Simulation summary

crystal & space group & functional & free path beyond which half of the heat is carried at 300 K by the Boltzmann equation in r2SCAN+U [nm] & share of the heat-carrying phonons' scattering that is by four-phonon collisions at 300 K by the Boltzmann equation in r2SCAN+U [%] \\
\hline
NiSO4 & Cmcm & r²SCAN+U & 26.9 & 7.4 \\